Calculated properties

Within DFT (PBEsol), Sr$_{4}$SbAsBr$_{2}$ [P2$_{1}$/m] is found to have a ΔH$_{f}$ of -1.57 eV per atom.
MgCu$_{2}$GeSe$_{4}$ [I$\bar{4}$] (on the lattice of MgCu2SnSe4) was studied in HSE06 hybrid DFT, where its calculated lowest direct band-gap energy E$_{dir}$ equals 1.103 eV.